| Compound | Symmetry | Case | Theory | Remark | Result |
|---|---|---|---|---|---|
| the reaction CH3C(O)NCH* + O* → CH3C(O)NC* + OH* on Cu(111) | - | - | optB88-vdW//rev-vdW-DF2 | the same calculation in rev-vdW-DF2 missed its lab check | activation energy relative to the separately adsorbed reactants 0.71 eV |
| isolated slab with 8 metal-atom layers built from bulk ferroelectric Pca21 HfO$_{2}$ in the (011) orientation | - | polar axis c, with 1 × (F⁻ added on the positive face and H⁺ added on the negative face) per 37 Å² cell | one-shot HSE06 on r²SCAN+rVV10 orbitals and geometries | this method missed its lab check; sensitive to the arrangement of H; the k-mesh can miss a band edge | ionization energy from the bulk VBM at the positive polar surface 9.49 eV; bulk-referenced IP on the negative side of the polarization 6.93 eV |
| elemental silver | Fm$\bar{3}$m | freestanding 1.19-nm-thick (111)-oriented thin film, 5 atomic layers, 300 K, current along [10-1] | PBEsol + non-self-consistent spin-orbit coupling on rescaled r²SCAN geometries | not checked against measurements | ballistic conductance per unit width 14.0 G₀/nm; ballistic conductance normalised to cross-sectional area 0.926 ×10¹⁵ S/m²; ratio of ballistic conductance per cross-sectional area to that of the bulk 1.00; ratio of electrical conductivity to that of the bulk for a common constant relaxation time 0.954 |
| adsorbed-state conversion of Ti(NH$_{3}$)Cl$_{3}$ into Ti(HCl)(NH$_{2}$)Cl$_{2}$ on (100)-oriented TiN with nitrogen/titanium surface termination | - | - | rev-vdW-DF2 | this method puts whole depositions too far uphill | reaction energy at infinite separation of the adsorbed species 1.31 eV |